Simulation summary

orthorhombic CoPtSi2 (010) (Pmc21, No. 26) (11.8 Å film) was studied in PBEsol, where its density of states within about 0.2 eV of the Fermi energy equals 0.309 states/eV per atom. Within PET-OMat-S+D3(BJ) (machine-learned potential), a 2D sheet of hexagonal ordered GaTe0.5Se0.5 (P63mc, No. 186) (2 layers) is found to have an energy of cleavage of 0.31 J m⁻². The (11-20) surface of TaNbC2 (P-6m2) (6.0 Å film) was studied in LDA, where its γ_surf equals 2.93 J m⁻². A (0001) thin film of Ru2Ir (about 13 Å thick ({111} on the underlying cubic axes), with Co for the outermost Ru) was studied in revPBE, where its density of states within about 0.2 eV of the Fermi energy equals 1.254 states/eV per atom, its near-EF spin polarization equals -34.56 % and its highest spin magnetic moment among all atomic sites equals 1.844 Bohr magnetons. Within r2SCAN, the neutral hafnium vacancy (next to 6 N) in cubic Hf4CN3 (Pm-3m, No. 221) (32-atom cell, from the pure elements) (remark: doubtful: it includes the strain energy of another functional's geometry) is found to have an energy of formation of 2.29 eV. The neutral nickel vacancy in O1-NiO2 (under -0.5% of biaxial strain in the (0001) plane, 27-atom cell) was studied in PBE+D3(BJ), where its total spin moment ms of the cell equals 3.998 Bohr magnetons and its highest spin magnetic moment among all atomic sites equals 0.459 Bohr magnetons. Within PBEsol, L10 CuNi (P4/mmm) (remark: doubtful) is found to have a density of states within about 0.2 eV of the Fermi energy of 1.154 states/eV per atom. Within PBE, monoclinic InGaAl2Sb4 (Cm, No. 8) is found to have an E_form of -0.14 eV per atom. The neutral tellurium vacancy (next to 2 Pt and 1 Sn) in monoclinic SnPtTe4 (P2/m, No. 10) (24-atom cell) was studied in PBE+D3(BJ), where its density of states within about 0.4 eV of the Fermi energy equals 0.420 states/eV per atom. monoclinic Sr2Pd2In (C2/c, No. 15) was studied in LDA, where its density of states within about 0.4 eV of the Fermi energy equals 0.459 states/eV per atom. The (11-20) surface of In2PSb (R-3m) (4.0 Å film) was studied in r2SCAN (remark: doubtful: it includes the strain energy of another functional's geometry), where its γ_surf equals 0.41 J m⁻². Within SevenNet-0 (machine-learned potential), the neutral cesium vacancy in vacancy-ordered double perovskite Cs2SnI6 (36-atom cell, from the pure elements) is found to have an energy of formation of 3.41 eV.